First-principles data

compound & symmetry & case & functional & total magnetic moment difference (cell with one vacancy minus perfect cell) [Bohr magnetons] \\
\hline
L1₂-ordered Pt3Ag & - & neutral platinum vacancy defect & r2SCAN+rVV10 & 0.00 \\
eta-TiNi3 & - & neutral nickel vacancy defect & r²SCAN & 0.00 \\
K3Ni2O4 & Cmcm & neutral O vacancy & r2SCAN+U & 2 \\
Lu2Mo3O12 & Pbcn, orthorhombic & neutral molybdenum vacancy defect & r²SCAN & 2 \\
Ag3Rh2IrS6 & C2/m, monoclinic & neutral sulfur vacancy defect & r²SCAN & 0.00 \\
CsHf4S8 & R-3m, rhombohedral & neutral sulfur vacancy defect & r2SCAN+rVV10 & 0.00 \\
Sc3ZrGe3 & R3c & neutral Sc vacancy & r²SCAN & 0.00 \\
L10 CoPt & P4/mmm & neutral Pt vacancy & r²SCAN & 0.13 \\